DFT results

- C on O's site near the interface of amorphous SiO2 on β-Ga2O3(-201), 3.2 Å deep, β-Ga₂O₃ side of interface 1: HISS (remark: one site in one model; a metastable level in HSE06; includes a wider rearrangement of the stack; the same calculation in HSE06 missed its lab check) E(+3/+2) − E_V(β-Ga₂O₃) 2.47 eV, E(+2/+1) − E_V(β-Ga₂O₃) 3.95 eV